Computed values

Compound; Space group; Case; Method; Remark; Result
freestanding ZrO2 membrane with (001) faces and 8 cation layers, derived from the tetragonal P42/nmc polymorph; -; both surfaces with 2 × (2 F in place of one O) per 26 Å² cell each, indexed to a 3.6 Å × 3.6 Å × 5.2 Å cell; one-shot HSE06 on r2SCAN+rVV10 orbitals and geometries; not checked against measurements; total energy of the corresponding bulk phase relative to the bulk m-phase (P21/c) 96.6 meV per cation
H-terminated Ge(100)-(2×1) (one H per dimer atom); -; etch step (*Ge)2(*GeH)GeH + HBr(g) → (*Ge)2GeHBr + *GeH2 (HBr breaking the Ge-Ge dimer bond), cell area 1.28 nm²; RPBE//r2SCAN+rVV10; not checked against measurements; "E_ads of the reactant (negative if bound) 0.07 eV; energy change on forming the product from the separated reactants -0.24 eV"
1T-HfSe2 monolayer, free-standing, with one top-side Se point vacancy and one Li atom; -; -; RPBE on r2SCAN+rVV10 geometries; "the same calculation in r2SCAN+rVV10 missed its lab check; a site away from the opening is lower"; "E_ads at the most favorable site, referenced to the isolated atom, positive for binding 2.20 eV; energy at the most stable site relative to an adatom on the pristine sheet 0.24 eV"
gaseous CoCl(OH)⁻; -; triplet, anion of: chloro(hydroxo)cobalt; ωB97X-D3(BJ); -; "Hirshfeld charge q(Co) -0.12 e; Hirshfeld charge q(Cl) -0.47 e; OH group charge (Hirshfeld) -0.41 e; Hirshfeld spin population on the Co atom 1.92; Hirshfeld spin population on the Cl atom 0.04; integrated spin density on the OH ligand (Hirshfeld partitioning) 0.04"
dissociative electron attachment to gas-phase ReO2Cl2 yielding Cl⁻ and ReO2Cl; -; -; CCSD(T)//ωB97X-D3(BJ); "not checked against measurements; some of this molecule's thresholds have a large triples correction"; thermodynamic threshold (T = 0 K) -0.44 eV
short-circuited TiN(111)/wz-Al0.67Sc0.33N(0001)/TiN(111) heterostructure with each electrode terminated by its Ti plane; -; t = 8 cation layers, ordered zigzag chains of minority cations, TiN (B1) strained to film, monodomain, abrupt interfaces, layers numbered along +P; r2SCAN+rVV10; "not checked against measurements; the electrode is strained by up to 5.6%"; "local density of states at the Fermi energy in cation plane 1 0.060 per eV per cation; local density of states at the Fermi energy in cation plane 2 0.0073 per eV per cation; local density of states at the Fermi energy in cation plane 3 0.00078 per eV per cation; local density of states at the Fermi energy in cation plane 4 0.00011 per eV per cation; local density of states at the Fermi energy in cation plane 5 0.00020 per eV per cation; local density of states at the Fermi energy in cation plane 6 0.00096 per eV per cation"
Al(CH3)* → Al* + CH3* on Mo(111); -; -; rev-vdW-DF2; this method puts whole depositions too far uphill; ΔE of reaction with adsorbates at infinite separation -0.21 eV
wurtzite ZnO with Mg on 25% of the cation sites, with the dopants filling adjacent basal planes in turn; -; stress-free, Zn36Mg12O48 cell; HSE06 on r2SCAN+rVV10 geometries; this method missed its lab check; calculated VBM–CBM gap (counting any defect levels) 2.98 eV
gas-phase ion-pair formation e⁻ + RhCp(C2Me2) → Rh(C2Me2)⁺ + Cp⁻ + e⁻; -; C2Me2: 2-butyne; r2SCAN-D4//ωB97X-D3(BJ); "not checked against measurements; a ground state's spin is unsure"; thermodynamic threshold (T = 0 K) 9.31 eV
bixbyite In2O3; Ia-3, #206; vacant oxygen site (Va_O), M_tot = 0 μ_B at q = +2, M_tot = 1 μ_B at q = +1; HSE06; "from an extrapolated curve; such barriers missed their lab check, and real ones can be far lower"; "classical electron trapping barrier from configuration-coordinate potential energy curves, defect charge +2 before capture 0.07 eV; ΔE_b for e⁻ capture (Marcus), initial charge state +2 0.08 eV"
amorphous HfO2 with 6.7 OH per nm²; -; "reaction O-H* + Hf(NMe2)4 → O-Hf(NMe2)3* + HNMe2 (Hf(NMe2)4 = tetrakis(dimethylamido)hafnium) at a full inhibitor layer of ethanethiol (bound by EtSH + OH* → C2H5S* + H2O; 3.3 per nm²), less one molecule per cell,, 1.19 nm² cell"; rev-vdW-DF2//r2SCAN+rVV10; "not checked against measurements; one patch of a glass that a learned potential made"; reaction energy with the products still adsorbed, referenced to the separated reactants -1.56 eV
wz-AlN containing Mg and Zr at overall cation-site fractions of 12.5% and 12.5%, with the dopants arranged in unbroken columns along [0001]; -; Al36Mg6Zr6N48 supercell, zero stress, monodomain; PBEsol; the same calculation in r2SCAN+rVV10 missed its lab check; "d33 11.9 pm/V; d31 -4.6 pm/V; d15 -3.2 pm/V; effective thin-film piezoelectric constant d33,f, clamped in plane, along c 7.90 pm/V"